| crystal | case | functional | remark | ΔE_B(O 1s) with respect to the pristine-film O average [eV] |
|---|---|---|---|---|
| amorphous phase of InGaZnO4 (3 K/ps quench) | O atom (neighbours Ga at 1.84 Å (which has 4 O), Ga at 1.86 Å (4 O), In at 2.18 Å (5 O)), defect-free, quenched sample 3 | LAK ΔSCF on r²SCAN geometries | not checked against measurements; a learned potential made the glass | 0.44 |